Calculated properties

Q: What does ωB97M(2) with measured sublimation enthalpies give for the reaction 1/2 [Cu(Me-amd)]2(g) + 1/2 AlI3(g) → Cu(s) + 1/2 AlI(g) + CH3CHNCH3(g) + HCN(g) + HI(g) (Me-amd: N,N'-dimethylacetamidinate) (remark: the same calculation in ωB97M-V missed its lab check)?
A: The ΔH_298K for the reaction is 3.01 eV.

Task: estimate the ωB97M(2) with measured sublimation enthalpies and rev-vdW-DF2's formation energy of the solid result for the reaction MoF5(g) + 17/8 Si2H6(g) → MoSi2(s) + 1/4 SiF4(g) + 2 SiF2(g) + 51/8 H2(g) (remark: the same calculation in ωB97M-V missed its lab check).
Answer: ΔH_298K for the reaction -6.20 eV

Q: What does ωB97M(2) with measured sublimation enthalpies and rev-vdW-DF2's formation energy of the solid give for the reaction Ti(CH3)Cl3(g) + 7 SiH3Cl(g) → TiSi2(s) + 5 SiCl2(g) + 10 H2(g) + CH4(g) (remark: the same calculation in ωB97M-V missed its lab check)?
A: The ΔH_298K for the reaction is 5.37 eV.

Task: estimate the ωB97M(2) with measured sublimation enthalpies and rev-vdW-DF2's formation energy of the solid result for the reaction 13/3 Al(CH3CH(CH2)CH3)3(g) + [RuCl2(CO)3]2(g) → Ru2Al3(s) + 4/3 AlCl3(g) + 13 CH3C(CH2)CH3(g) + 6 CO(g) + 13/2 H2(g) (remark: the same calculation in ωB97M-V missed its lab check).
Answer: ΔH_298K for the reaction 6.44 eV

Q: What does CCSD(T) with measured sublimation enthalpies and rev-vdW-DF2's formation energy of the solid give for the reaction 9 Cu(P(CH3)3)Cp(g) + 13 Al(CH3)3(g) → Cu9Al4(s) + 9 AlCp(g) + 9 P(CH3)3(g) + 39 CH3(g)?
A: The ΔH_298K for the reaction is 72.05 eV.

Task: estimate the CCSD(T) with measured sublimation enthalpies result for the overall reaction Rh(CH2CHCH2)3(g) + (3/4) (CH3)3CNH2(g) → Rh(s) + (45/16) CH3C(CH2)CH3(g) + (3/4) HCN(g).
Answer: ΔH_298K for the reaction -1.07 eV

Q: What does CCSD(T) with measured sublimation enthalpies give for the reaction WCl6(g) + 3 H2(g) → W(s) + 6 HCl(g)?
A: The ΔH_298K for the reaction is -0.17 eV.

Q: What does ωB97M(2) with measured sublimation enthalpies give for the reaction MoCp2Cl2(g) + 5/3 O2(g) → Mo(s) + 4/3 CpH(g) + 10/3 CO(g) + 2 HCl(g) (remark: the same calculation in ωB97M-V missed its lab check)?
A: The ΔH_298K for the reaction is -3.40 eV.

Task: estimate the CCSD(T) with measured sublimation enthalpies and rev-vdW-DF2's formation energy of the solid result for the reaction 3/2 [RhCl3]2(g) + 7/2 Si2H6(g) → Rh3Si4(s) + 3 SiHCl3(g) + 9 H2(g).
Answer: ΔH_298K for the reaction -21.27 eV

Task: estimate the ωB97M-V with measured sublimation enthalpies and rev-vdW-DF2's formation energy of the solid result for the reaction 5 TiCpCl3(g) + 7 SiH3CH3(g) → Ti5Si3(s) + 5 CpH(g) + 7/2 C2H4(g) + 4 SiH3Cl(g) + 11 HCl(g) (remark: this method missed its lab check).
Answer: ΔH_298K for the reaction 16.30 eV

Task: estimate the ωB97M(2) with measured sublimation enthalpies and rev-vdW-DF2's formation energy of the solid result for the reaction 2 Ni(EtCp)2(g) + 3 Al(C2H5)3(g) → Ni2Al3(s) + 4 cyclo[C(CHCH3)CHCHCHCH](g) + 9 C2H4(g) + 13/2 H2(g) (remark: the same calculation in ωB97M-V missed its lab check).
Answer: ΔH_298K for the reaction 9.40 eV

Task: estimate the CCSD(T) with measured sublimation enthalpies and rev-vdW-DF2's formation energy of the solid result for the reaction NiCp(NO)(g) + Si2H6(g) → NiSi2(s) + 2 C2H2(g) + CO(g) + 2 H2(g) + NH3(g).
Answer: ΔH_298K for the reaction -0.18 eV

Task: estimate the ωB97M(2) with measured sublimation enthalpies result for the reaction Ru(hfac)2(CO)2(g) + 11 HCHO(g) → Ru(s) + 3 C2H4(g) + 17 CO(g) + 12 HF(g) (hfac: hexafluoroacetylacetonate) (remark: the same calculation in ωB97M-V missed its lab check).
Answer: ΔH_298K for the reaction -1.84 eV

Task: estimate the ωB97M(2) with measured sublimation enthalpies result for the reaction Ir(EtCp)(cod)(g) + 13/12 HCHO(g) → Ir(s) + 13/6 cyclo[C(CHCH3)CHCHCHCH](g) + 11/12 CH4(g) + 13/12 H2O(g) (cod: 1,5-cyclooctadiene) (remark: the same calculation in ωB97M-V missed its lab check).
Answer: ΔH_298K for the reaction 1.24 eV

Q: What does ωB97M(2) with measured sublimation enthalpies and rev-vdW-DF2's formation energy of the solid give for the reaction Ru(EtCp)2(g) + 1/2 [Al(N(CH3)2)3]2(g) → RuAl(s) + 2 cyclo[C(CHCH3)CHCHCHCH](g) + 3 CH3NCH2(g) + 5/2 H2(g) (remark: the same calculation in ωB97M-V missed its lab check)?
A: The ΔH_298K for the reaction is 7.24 eV.

Task: estimate the ωB97M(2) with measured sublimation enthalpies and rev-vdW-DF2's formation energy of the solid result for the reaction 8 Ti(CH3)Cl3(g) + SiCl4(g) + 4 H2(g) → TiSi(s) + 7 TiCl4(g) + 8 CH4(g) (remark: the same calculation in ωB97M-V missed its lab check).
Answer: ΔH_298K for the reaction -8.19 eV